Simulation summary

Within r²SCAN, Ir9LaCa2 (space group R-3m, no. 166) is found to have an average QTAIM atomic volume of Ca of 12.3 Å³, an average QTAIM atomic volume of La of 18.8 Å³ and an average QTAIM atomic volume of Ir of 19.0 Å³.
Within r²SCAN, PtScGe (space group P-62m, no. 189) is found to have a magnitude of the Ge quadrupole coupling constant of 20.7 MHz and a highest ν_NQR(Ge) of 3.26 MHz.
Mg4Ag5Ga2 (space group P2/m) was studied in r²SCAN, where its unscreened Drude plasma energy equals 5.46 eV, its minimum unscreened plasma energy over polarizations equals 4.95 eV, its energy of the lowest plasmon mode equals 9.47 eV, its plasmonic quality factor −ε1/ε2 at 633 nm equals 0.79, its absorptance averaged over the solar spectrum in the opaque limit equals 21 % and its visible transmittance T_vis at a film thickness of 10 nm equals 17 %.
Within r²SCAN, AgMgCa6 (space group I4/mmm, no. 139) is found to have a reflectance (λ = 450 nm) of 54 %, a reflectance (λ = 550 nm) of 67 %, a reflectance (λ = 633 nm) of 76 % and a reflectance (λ = 650 nm) of 78 %.
UCu2Ba2S5 (space group C2/m, no. 12) was studied in r²SCAN, where its average QTAIM atomic volume of Ba equals 26.0 Å³, its average QTAIM atomic volume of Cu equals 13.5 Å³, its average QTAIM atomic volume of U equals 19.4 Å³ and its average QTAIM atomic volume of S equals 27.2 Å³.
RuFeSr4O8 (space group Cmmm, no. 65) was studied in r²SCAN+U shifted to the HSE06 gap, where its refractive index along the a axis at 589 nm equals 2.58, its refractive index along the b axis at 589 nm equals 2.41 and its c-axis refractive index at 589 nm equals 2.48.
InK2Te2 (space group Cmc2_1, no. 36) was studied in r²SCAN+rVV10, where its CIELAB lightness L* equals 54, its a* value equals 2, its colour coordinate b* equals -4 and its C* (CIELAB color) equals 5.
Ti3InCN (space group P-3m1) was studied in r²SCAN, where its shear modulus μ equals 120 GPa, its modulus of elasticity in tension equals 290 GPa, its Poisson's ratio σ equals 0.21, its crystallographic density Dx equals 6.04 g/cm^3, its B equals 168 GPa and its universal elastic anisotropy (AU) equals 0.05.
Within r²SCAN+U, PuLi7O6 (space group R3, no. 146) is found to have a magnetic moment per atom of 0.21 μ_B/atom.
RuSbTe (space group Pmn2_1, no. 31) was studied in r²SCAN, where its stiffness coefficient c44 equals 106 GPa, its stiffness coefficient c55 equals 57.7 GPa and its stiffness coefficient c66 equals 87.2 GPa.
Within r²SCAN, SnHgEu (space group P6_3mc, no. 186) is found to have a PDOS(EF) of europium 5d orbitals per eV per atom of Eu of 0.14, a PDOS(EF) of europium 4f orbitals per eV per atom of Eu of 0.099, a PDOS(EF) of mercury 5d orbitals per eV per atom of Hg of 0.009, a PDOS(EF) of tin 5s orbitals per eV per atom of Sn of 0.008 and a PDOS(EF) of tin 5p orbitals per eV per atom of Sn of 0.098.
InIrBaGe (space group P4/nmm, no. 129) was studied in r²SCAN, where its avg. Bader charge (Ba) equals 1.25 e, its avg. Bader charge (Ir) equals -0.79 e, its avg. Bader charge (In) equals -0.39 e and its avg. Bader charge (Ge) equals -0.07 e.
Sn2Ag2MgSr (space group P-3m1, no. 164) was studied in r²SCAN, where its worst-axis ρ0λ equals 21.2 ×10⁻¹⁶ Ω m².
IrCoTiZr (space group F-43m, no. 216) was studied in r²SCAN, where its heat of formation equals -0.64 eV atom⁻¹.
ordered YIn0.75Ga0.25 (space group P4/mmm, no. 123) was studied in r²SCAN, where its electronic density of states at the Fermi level N(EF) equals 0.47 per eV per atom.
AgGa7Al3 (space group P3m1) was studied in r²SCAN, where its worst-axis ρ0λ equals 18.4 ×10⁻¹⁶ Ω m².